First-principles data

NbMnAl (P63/mmc) (spins alternating (11-20) planes) was studied in HISS, where its net magnetization equals 0.00 μ_B/atom.
C$_{20}$H$_{16}$Br$_{4}$FeS$_{8}$Se$_{8}$ (P$\bar{1}$) (ε$_{biax}$ = -1.6% in the (010) plane) was studied in rVV10, where its net magnetization equals 0.08 μ_B/atom.
Fe1 Pd1 Sb1 (P4/nmm) was studied in rVV10, where its net magnetization equals 0.82 μ_B/atom.
Hf1 O6 Ta1 V2 (R3) was studied in r²SCAN, where its net magnetization equals 0.10 μ_B/atom.
Ni6 Pd1 Pt1 (Fm$\bar{3}$m) was studied in v2-sregTM, where its net magnetization equals 0.59 μ_B/atom.
Al5 Co1 Ni4 (P3m1) (ε$_{biax}$ = -3.6% in the (0001) plane) was studied in MN15-L, where its net magnetization equals 0.26 μ_B/atom.
Cr1 Pt3 (I4/mmm) ((110)-layered antiferromagnetic order) was studied in MVS, where its net magnetization equals 0.00 μ_B/atom. Measurements on Cr1 Pt3 (Cu3Au type, Pm-3m) find a saturation moment per atom of 0.545 μB (0 K, ordered state).
Ag2 Mn1 Sb2 Te6 (C2/m) was studied in DFT-LDA, where its net magnetization equals 0.32 μ_B/atom.
Within HSEsol, Co3 Cu1 Ta1 W1 (R3m) is found to have a net magnetization of 1.27 μ_B/atom.
Within SCAN+rVV10, C8H12Cl4N4O2V2 (P-1) (at 2 GPa) is found to have a net magnetization of 0.06 μ_B/atom.
Mn3Co3Ni2 (Immm) was studied in r²SCAN, where its net magnetization equals 2.07 μ_B/atom.
Within r²SCAN, alpha-manganous sulfate (ε$_{biax}$ = -1.2% in the (001) plane) is found to have a net magnetization of 0.83 μ_B/atom.
Within HSE12s, RbAmO2F2 (R-3m) (+2.25% biaxial strain in the (11-20) plane, other dimensions held) is found to have a net magnetization of 0.67 μ_B/atom.
Within vdW-DF2, Pt3Ni2 (P-1) (spins ferromagnetic) is found to have a net magnetization of 0.43 μ_B/atom.
Within GGA-PBEsol, Gd2 Mn2 O7 (C2/m) (same cell size and shape as Gd$_{2}$Ti$_{2}$O$_{7}$) is found to have a net magnetization of 1.82 μ_B/atom.
Fe3In2B2 (Cmmm) (spins alternating (100) planes) was studied in TM, where its net magnetization equals 0.00 μ_B/atom.